Q: What does HSE06//r2SCAN+rVV10 give for H-terminated Ge(100)-(2×1), one H per dimer atom, after substituting Br for 6.3 H per nm² (surface area of 1.28 nm² per cell) (remark: r2SCAN+rVV10 missed its lab check on level shifts)?
A: The highest occupied level of the slab's upper half (relative to vacuum) is -6.28 eV and the lowest unoccupied level of the slab's upper half (relative to vacuum) is -4.58 eV.

Q: What does DFT (r2SCAN) give for an O atom (bonded to 1 In and 2 Ga; 2.69 Å from the defect) at an O vacancy (charge 0; the missing O was bonded to 3 In and 1 Ga; nearest metals In at 1.8 Å, In at 2.0 Å, Ga at 2.1 Å, In at 2.7 Å and Ga at 3.7 Å) in In-Ga-O in the amorphous phase (In:Ga at. ratio 3:1) (remark: not checked against measurements; a learned potential made the glass; it may ionize in a larger cell; with the core hole its sign may differ)?
A: The initial-state O 1s binding-energy shift (relative to its element's mean in the defect-free film) is -0.25 eV and the initial-state O 1s binding-energy shift (relative to the same atom without the defect) is 0.30 eV.

Task: estimate the r2SCAN molecular dynamics result for one impact of a neutral 25 eV Ar atom on AlN(0001), with NH2 on three in four of the top Al atoms and NH3 on the rest (incident along the normal, aimed at a point 0.1 Å from the highest Al atom, on a line that passes 0.75 Å from H 0.6 Å above the top and 0.90 Å from H 0.5 Å above the top, slab at 0 K) (remark: the total energy wasn't well conserved; one trajectory, not a mean).
Answer: greatest recoil energy of any of the slab's N atoms 4.18 eV, greatest recoil energy of any of the slab's Al atoms 9.06 eV and greatest recoil energy of any of the slab's H atoms 1.81 eV

Task: estimate the PBEsol on rescaled r2SCAN geometries result for a free-standing 1.28 nm thick (100) film of NiSi [Pnma] (20 atomic layers, both faces Si-terminated and cut 0.87 Å above the next Ni layer, with 5.4 O atoms/nm² adsorbed in an ordered layer on the top face) (remark: this method missed its lab check on elements' work functions).
Answer: work function (mean of the top and bottom faces) 5.43 eV

Q: What does DFT (r2SCAN) give for an O atom (bonded to 1 Ga and 2 Zn; 3.61 Å from the defect) at an O vacancy holding two H (charge +2; as one H on metal and a hydroxyl; the missing O was bonded to 4 Zn; nearest metals Zn at 1.8 Å, Zn at 1.9 Å, Zn at 2.1 Å, Zn at 2.4 Å and Zn at 3.4 Å) in amorphous Ga-Zn oxide (Ga:Zn = 1:2) (remark: such values missed their lab check; a learned potential made the glass)?
A: The quadrupole coupling C_Q of ¹⁷O is 4.60 MHz and the field-gradient asymmetry η is 0.60.

Task: estimate the r2SCAN+rVV10//rev-vdW-DF2 result for the reaction SiH2I2* → SiHI2* + H* on Ru/Si-terminated CsCl-type RuSi(110) precovered with 6.2 CO per nm² (0.97 nm² cell) (remark: the same calculation in rev-vdW-DF2 missed its lab check on clean surfaces' barriers; the clean surface's value is doubtful).
Answer: energy of the transition state less that on the clean surface, both relative to the gas 1.08 eV

Task: estimate the B3LYP-D4/C-PCM with 12 explicit outer waters result for [Ca(SO4)(H2O)7] (solvent: water) (square antiprismatic, singlet, ligand bound by 1 sulfuryl O; ligand, in any protonation state: sulfate).
Answer: mean bond length from Ca to the ligand's sulfuryl O 2.451 Å, mean bond length from Ca to water 2.507 Å, number of hydrogen bonds donated to the outer waters 10 and number of hydrogen bonds accepted from the outer waters 7

Q: What does PBEsol + Landauer transport give for Ta at the Σ17 (530)[001] symmetric tilt grain boundary in bcc Mo (substituting for Mo, 1.15 solute atoms per nm²) (remark: the same calculation in r2SCAN missed its lab check on pure metals' clean boundaries; may not be converged)?
A: The specific resistance added to the clean boundary's is 0.017 fΩ m², the specific resistance is 0.828 fΩ m², the mean electron reflection probability is 50.6 % and the Landauer conductance per area is 0.6111 ×10¹⁵ S/m².

Task: estimate the hybrid DFT (HSE06) result for a Tc-for-Ga substitution in ZnGaInO4 [P2/m, no. 10] (Ga and Zn ordered in rows, charge 0, spin 2, about Cs symmetry, nucleus: Ga with 5 O at 1.84 to 2.23 Å, 3.41 Å from the atom with the most spin, mean of 2 alike) (remark: the isotropic part lacks core polarization).
Answer: isotropic ⁶⁹Ga hyperfine coupling a 29.9 MHz and axial ⁶⁹Ga hyperfine coupling b (A∥ = a + 2b) 1.23 MHz

Q: What does r2SCAN on HSE06 geometries give for the La–Zr complex (La(Al)–Zr(Al)) in alpha-Al2O3 (charge 0, spin 1/2, about C3 symmetry, nucleus: Zr with 6 O at 2.08 to 2.13 Å, part of the defect and with the most spin) (remark: hardly checked against measurements for such a metal; the orbital term is left out, and may be large; the isotropic part lacks core polarization; in a test radical the isotropic part was over 25% off the all-electron value)?
A: The axial ⁹¹Zr hyperfine coupling b (A∥ = a + 2b) is -15.2 MHz.

Task: estimate the RPBE on r2SCAN geometries result for vacancy-mediated migration of Ga in HfC [Fm-3m, no. 225] (substitutional on the C site, paired with V_C) (remark: not checked against measurements).
Answer: solute-vacancy binding energy (positive if they attract) 0.07 eV

Q: What does DFT (r2SCAN) give for heavily zinc-doped InAlP2 (P-4m2) with 12.5% indium-site substitution (1.4×10²¹ cm⁻³) (chemically ordered alloy, periodic neutral impurities, r2SCAN lattice of the undoped host, spin-orbit coupling neglected) (remark: not checked against measurements)?
A: The Fermi level below the valence band edge (undoped host with as many holes in jellium) is 0.293 eV.